Computed values

SevenNet-l3i5 (machine-learned potential) gives monoclinic NiPt₂Ru₃ [#8] (remark: without LO-TO splitting) a top zone-centre optical mode of 233 cm-1.
PET-OMat-S (machine-learned potential) predicts that tetragonal Ba₄Bi₄Ca₃Sr [#121] has a bulk modulus B0 of 22 GPa.
rVV10 predicts that monoclinic SSb₄SeTe₄ [#6] (remark: doubtful: it includes the strain energy of another functional's geometry) has an E_form of -0.14 eV per atom.
HSE06+D3(BJ) gives orthorhombic ordered TiBr₀.₅I₂.₅ [#38] a calculated width of the largest electronic gap close to EF of 1.598 eV, a calculated HOMO-LUMO gap of 1.598 eV and a largest local magnetic moment (spin contribution) of 0.913 μB.